Computed values

Compound & Space group & Functional & Remark & ΔH_mix relative to In4GaSb5 (Imm2) and In4AlSb5 (Imm2) [meV/atom] \\
\hline
In8AlGaSb10 & Cm & HSE06 & doubtful: it includes the strain energy of another functional's geometry & 0.085 \\